DFT results

compound; space group; functional; optical dielectric constant; ε0 − ε∞; RI; birefringence; normal-incidence reflectivity from ε∞; electronic polarisability [Å³ per formula unit]
Y(BH4)3; Fm-3c, no. 226; r²SCAN; 2.69; 2.36; 1.64; 0.000; 0.059; 14.3